[r²SCAN+rVV10//rev-vdW-DF2] the reaction Si3H8* → SiH3SiHSiH3* + H* on Si-terminated NbSi2(10-12) precovered with 6.5 Br per nm², 1.53 nm² cell (remark: the same calculation in rev-vdW-DF2 missed its lab check on clean surfaces' barriers; the surface itself rearranges; the layer rearranges into a higher form than its reference, and a lower one may exist; an adsorbed state may be short-lived; the barrier may be far too high, as the top wasn't joined to the reactant; getting through the layer probably has a higher barrier; no saddle, as the path falls straight to the products): ΔE from the separately adsorbed products to the top of the proposed path = 1.05 eV
[hybrid DFT (HSE06)] hexagonal La2O3 in P-3m1, N on O's site, net spin 1 μB at charge 0 and 0 μB at charge -1 (remark: the host also self-traps holes; such barriers missed their lab check, and real ones can be far lower): ΔEb for hole capture, q = -1 (classical, from potential energy curves along the configuration coordinate) = 0.64 eV, hole capture barrier from Marcus theory (initial charge state -1) = 0.58 eV